{"formula": "orthorhombic La2GeS5(100)", "sg": "No. 55", "case": "3.9 Å film", "xc": "HSE12", "calculated band gap [eV]": 1.7}